Computed values

Within DD-PBE0 on HSE06 geometries, Zn on Si's site in 3C-SiC (space group F-43m) (3C polytype, charge +1, spin 3/2, about Td symmetry, nucleus: Si with 4 C at 1.88 to 1.89 Å, 3.59 Å from the atom with the most spin, mean of 6 alike) (remark: the isotropic part lacks core polarization) is found to have an isotropic hyperfine interaction with the ²⁹Si nucleus of 0.60 MHz and a ²⁹Si dipolar hyperfine coupling T (A∥ = a$_{iso}$ + 2T) of -0.11 MHz.